With transition-state theory on RPBE//r2SCAN+rVV10, we obtain for the reaction Ge2H6(g) + H* → GeH3* + GeH4(g) (exchange with a surface group; the two bonds swap partners) at a surface Si atom on strained Si(001)-2x1:H (−3.0% in-plane, negative for compression) (2.22 nm² cell) (remark: not checked against measurements; a lower path may exist) a log10 r (r in s⁻¹ per free site), from the gas phase at 1 Torr and 400 °C of -20.6, a log10 r (r in s⁻¹ per free site), from the gas phase at 1 Torr and 600 °C of -15.2, a log10 r (r in s⁻¹ per free site), from the gas phase at 1 Torr and 800 °C of -11.7 and a log10 r (r in s⁻¹ per free site), from the gas phase at 1 Torr and 1000 °C of -9.3. With transition-state theory on HSE06-D3(BJ)//r2SCAN+rVV10 with a CCSD(T) cluster correction, we obtain for the reaction Si2H6(g) → SiH3* + SiH3* (dissociative adsorption) at two bonded surface atoms (bare Ge and bare Ge) on H-terminated Si(110) except at the reaction site (1.25 nm² cell) (remark: r2SCAN+rVV10 missed its lab check on barriers) a log10 r (r in s⁻¹ per free site), from the gas phase at 1 Torr and 400 °C of -2.1, a log10 r (r in s⁻¹ per free site), from the gas phase at 1 Torr and 600 °C of -1.3, a log10 r (r in s⁻¹ per free site), from the gas phase at 1 Torr and 800 °C of -0.7, a log10 r (r in s⁻¹ per free site), from the gas phase at 1 Torr and 1000 °C of -0.2, a base-10 logarithm of the rate constant (s⁻¹) at 400 °C, with the adsorbed state as the initial state of 5.2 and a base-10 logarithm of the rate constant (s⁻¹) at 600 °C, with the adsorbed state as the initial state of 6.7.